First-principles data

According to HSE, ordered Mg0.5Cd0.5Se (space group P-3m1) has a calculated smallest direct gap of 1.661 eV.